First-principles data

| Crystal | Symmetry | Case | Theory | Isotropic ¹³C hyperfine coupling a [MHz] | Axial ¹³C hyperfine coupling b (A∥ = a + 2b) [MHz] | Net spin on the atom (in its Voronoi cell) [electrons] |
|---|---|---|---|---|---|---|
| 3C-SiC | F-43m | Co on Si's site, 3C polytype, charge -2, spin 3/2, about Td symmetry, nucleus: C with 4 Si at 1.87 to 1.90 Å, 4.77 Å from the atom with the most spin, mean of 12 alike | DD-PBE0 on HSE06 geometries | 3.67 | 0.41 | 0.009 |
| diamond (C) | - | (Sn_C–V_C) defect complex, charge 0, spin 1, about D3d symmetry, nucleus: C with 4 C at 1.54 to 1.55 Å, 2.41 Å from the atom with the most spin, mean of 6 alike | DD-PBE0 on HSE06 geometries | 6.21 | 1.24 | 0.017 |